{"formula": "SnAs₃Te₆", "sg": "#11", "xc": "r2SCAN+rVV10", "Sn 5s partial density of states at the Fermi level per eV per Sn atom": 0.38, "Sn 5p partial density of states at the Fermi level per eV per Sn atom": 0.093, "As 4s partial density of states at the Fermi level per eV per As atom": 0.042, "As 4p partial density of states at the Fermi level per eV per As atom": 0.075, "Te 5s partial density of states at the Fermi level per eV per Te atom": 0.005, "Te 5p partial density of states at the Fermi level per eV per Te atom": 0.32}
{"formula": "MnTeO₄", "sg": "#65", "xc": "r2SCAN+U", "Mn 3d partial density of states at the Fermi level per eV per Mn atom": 0.37, "Te 5s partial density of states at the Fermi level per eV per Te atom": 0.049, "Te 5p partial density of states at the Fermi level per eV per Te atom": 0.007, "O 2p partial density of states at the Fermi level per eV per O atom": 0.10}
{"formula": "Ce₂Ni₂In", "sg": "#127", "xc": "r2SCAN", "Ce 5d partial density of states at the Fermi level per eV per Ce atom": 0.77, "Ce 4f partial density of states at the Fermi level per eV per Ce atom": 1.84, "Ni 3d partial density of states at the Fermi level per eV per Ni atom": 0.22, "In 5s partial density of states at the Fermi level per eV per In atom": 0.027, "In 5p partial density of states at the Fermi level per eV per In atom": 0.42}
{"formula": "SrAu₄Zn₂", "sg": "#139", "xc": "r2SCAN", "Sr 4d partial density of states at the Fermi level per eV per Sr atom": 0.42, "Au 5d partial density of states at the Fermi level per eV per Au atom": 0.047, "Zn 3d partial density of states at the Fermi level per eV per Zn atom": 0.005}
{"formula": "Ni₂Rh₂Zn₃", "sg": "#12", "xc": "r2SCAN", "Ni 3d partial density of states at the Fermi level per eV per Ni atom": 0.97, "Rh 4d partial density of states at the Fermi level per eV per Rh atom": 0.84, "Zn 3d partial density of states at the Fermi level per eV per Zn atom": 0.016}
{"formula": "Mg3TaRh4", "sg": "R-3m", "xc": "r2SCAN", "Ta 5d partial density of states at the Fermi level per eV per Ta atom": 0.37, "Rh 4d partial density of states at the Fermi level per eV per Rh atom": 0.21}
{"formula": "Sc₂NbCo₅B₂", "sg": "#127", "xc": "r2SCAN", "Sc 3d partial density of states at the Fermi level per eV per Sc atom": 0.20, "Nb 4d partial density of states at the Fermi level per eV per Nb atom": 0.50, "Co 3d partial density of states at the Fermi level per eV per Co atom": 0.32, "B 2p partial density of states at the Fermi level per eV per B atom": 0.14}
{"formula": "Ca₃Ag₂Zn", "sg": "#123", "xc": "r2SCAN", "Ca 3d partial density of states at the Fermi level per eV per Ca atom": 0.84, "Ag 4d partial density of states at the Fermi level per eV per Ag atom": 0.032, "Zn 3d partial density of states at the Fermi level per eV per Zn atom": 0.007}
{"formula": "Mg2ZrRh", "sg": "I4/mmm", "xc": "r2SCAN", "Zr 4d partial density of states at the Fermi level per eV per Zr atom": 0.98, "Rh 4d partial density of states at the Fermi level per eV per Rh atom": 0.30}
{"formula": "Sr₂IrPd₃Sb₄", "sg": "#115", "xc": "r2SCAN", "Sr 4d partial density of states at the Fermi level per eV per Sr atom": 0.40, "Ir 5d partial density of states at the Fermi level per eV per Ir atom": 1.17, "Pd 4d partial density of states at the Fermi level per eV per Pd atom": 0.28, "Sb 5s partial density of states at the Fermi level per eV per Sb atom": 0.058, "Sb 5p partial density of states at the Fermi level per eV per Sb atom": 0.46}
{"formula": "MnCu₃Zn₄", "sg": "#51", "xc": "r2SCAN", "Mn 3d partial density of states at the Fermi level per eV per Mn atom": 0.63, "Cu 3d partial density of states at the Fermi level per eV per Cu atom": 0.074, "Zn 3d partial density of states at the Fermi level per eV per Zn atom": 0.008}
{"formula": "Ca3W3N5", "sg": "P-1", "xc": "r2SCAN", "Ca 3d partial density of states at the Fermi level per eV per Ca atom": 0.14, "W 5d partial density of states at the Fermi level per eV per W atom": 0.38, "N 2p partial density of states at the Fermi level per eV per N atom": 0.088}